Ni2PdPt [R-3m, #166] / PBE / density of states within about 0.2 eV of the Fermi level 1.534 states/eV per atom / mean Fermi velocity 2.857 10⁵ m/s / spin polarisation near the Fermi level -73.23 % / largest spin moment on one atom 0.796 μB / Drude plasma energy (mean over directions) 6.377 eV / Drude plasma energy (in the basal plane) 6.658 eV